r²SCAN run on TiScC2 [No. 194] finished: B_0 = 196 GPa
r²SCAN run on Li2W2O7 (lithium ditungstate) [No. 2] finished: B_0 = 64 GPa
r²SCAN run on Ho2CaS4 [No. 62] finished: B_0 = 69 GPa
r²SCAN run on GaPt2Zr2Sb [No. 122] finished: B_0 = 146 GPa
r²SCAN run on trirutile magnesium bismuthate finished: B_0 = 142 GPa
r2SCAN+rVV10 run on SrCaMgSbAs [Cmc21] finished: B_0 = 43 GPa
r²SCAN run on Ta2BiO6F [No. 74] finished: B_0 = 145 GPa
r²SCAN run on Nd4B4O11F2 [C2/c] finished: B_0 = 151 GPa
r²SCAN run on Sn3Pd4ScSr2 [No. 115] finished: B_0 = 81 GPa
r2SCAN+rVV10 run on CuInP2Se6 (copper indium phosphorus selenide) [No. 163] finished: B_0 = 31 GPa
r²SCAN run on AlZnLa [No. 12] finished: B_0 = 56 GPa
r²SCAN run on GaRhMg3 [No. 63] finished: B_0 = 78 GPa
r²SCAN run on Ti10Si3Sb3 [No. 189] finished: B_0 = 129 GPa
r²SCAN run on Au4Pd3Mn2 [No. 12] finished: B_0 = 152 GPa
r²SCAN run on Ir2Nb2La [No. 139] finished: B_0 = 154 GPa
r²SCAN run on Sr6ON2F3 [No. 12] finished: B_0 = 57 GPa
r²SCAN run on PtRhLa2P2 [No. 187] finished: B_0 = 122 GPa
r²SCAN run on FeNi2Se4 [No. 12] finished: B_0 = 69 GPa
r2SCAN+rVV10 run on C4H4Li2O6 (dilithium tartrate) [No. 9] finished: B_0 = 34 GPa
r²SCAN run on Ag2FeZr6 [No. 189] finished: B_0 = 103 GPa
r2SCAN+rVV10 run on Cd2Mg2KAs3 [No. 166] finished: B_0 = 41 GPa
r²SCAN run on Hf6In2S [Fm-3m] finished: B_0 = 114 GPa
r²SCAN run on Y2CaSe3 [No. 164] finished: B_0 = 70 GPa
r²SCAN run on AgPF6 [Fm-3m] finished: B_0 = 31 GPa
r²SCAN run on SnAg4Pd [No. 12] finished: B_0 = 107 GPa
r²SCAN run on RhCrP [No. 62] finished: B_0 = 181 GPa
r2SCAN+rVV10 run on fcc krypton finished: B_0 = 4 GPa; vs observed: bulk modulus 3.5 GPa (fcc, 0 K, adiabatic)
r²SCAN run on MgAg5Al2 [I4/mmm] finished: B_0 = 101 GPa
r²SCAN run on Rh3LuC [No. 221] finished: B_0 = 224 GPa
r2SCAN+rVV10 run on C24H24N6O8S2Zn [No. 2] finished: B_0 = 29 GPa
r²SCAN run on BaCa2LaRh [P4/mmm] finished: B_0 = 27 GPa
r²SCAN run on Mg2PdGa [P63/mmc] finished: B_0 = 80 GPa